Simulation summary

RPBE ΔSCF on r2SCAN+rVV10 geometries run on clean Pt(111), surface Pt atom (bonded to 9 Pt, and to F of the adsorbate; 0.1 Å above the adsorbate-free surface's top heavy atom; one of 2 alike) beside reacted F2 (split into 2 × F (on Pt)), adsorption density 0.94 nm⁻² (remark: its lab check passed, but had no case like this; other products may be lower) finished: binding energy of the Pt 4f7/2 photoemission line (zero at the Fermi level, calibrated using one measured line) = 71.45 eV, Pt 4f7/2 core-level shift with respect to the substrate line = 0.39 eV